Computed values

In$_{3}$AlP$_{4}$ [P$\bar{4}$3m] by GLLB-SC -> theoretical ΔE$_{g}$ (smallest vertical gap minus band gap, GLLB-SC) 0.00 eV